Simulation summary

According to ωB97M-V/SMD//B3LYP-D4, the third transition state in the aqueous cleavage of the Si-As bond of SiH2(OH)-AsH2 (a cluster model of arsenic-doped silicon) by HF with H3O⁺ (3 further explicit waters, etchant at 1 mol/L, its parts already together, associative path; at this point: H transfer) has a Wiberg bond index (WBI) for the Si-As bond to the departing group of 0.71, a central Si atomic charge (IAO) of 1.16 e and an intrinsic atomic orbital (IAO) charge of the departing arsenic of 0.41 e.